Calculated properties

With r²SCAN+rVV10 with HSE06 band edges, we obtain for Fm-3m MgO(100) covered by Cmcm ScGe(001) (remark: this method failed a lab check: a barrier's change between two metals on one substrate) an n-type SBH of 2.56 eV and a p-type SBH of 4.13 eV.